According to r2SCAN, an O atom (bonded to 1 In, 1 Ga and 1 Zn; 3.35 Å from the defect) at an O vacancy holding one H (charge +1; as H on metal; the missing O was bonded to 2 In, 1 Ga and 1 Zn; nearest metals Ga at 1.8 Å, In at 2.2 Å, In at 2.6 Å, Zn at 3.6 Å and Zn at 3.7 Å) in a-InGaZnO4 at a low density of 5.53 g/cm³ (remark: such values missed their lab check; a learned potential made the glass; includes a lasting rearrangement of the glass) has a NQCC C_Q for ¹⁷O of -4.77 MHz and a quadrupolar asymmetry parameter ηQ of 0.72.